Computed values

r2SCAN+rVV10 run on clean p(2×2)-reconstructed Si₀.₅Ge₀.₅(100) surface with asymmetric dimers, surface Si atom (bonded to Si and 2 Ge, and to As of the adsorbate; 0.4 Å below the adsorbate-free surface's top heavy atom) beside reacted AsH3 (split into AsH2 (on Si) and H (on Si)), adsorbate coverage of 0.82 per nm² (remark: one random arrangement of the alloy; other products may be lower) finished: Si–Si bond length = 2.37 angstrom, length of the shortest silicon–germanium bond = 2.40 angstrom, longest Si-Ge bond distance = 2.53 angstrom, silicon–arsenic bond distance to the adsorbate = 2.39 angstrom